First-principles data

## Sr2ScSbO6, (010)-oriented film, approx. thickness 11 Å, S instead of the outermost O
HISS+SOC results
calculated bandgap: 2.61 eV

## AgGaP2S6 (C2)
r²SCAN results
calculated bandgap: 1.42 eV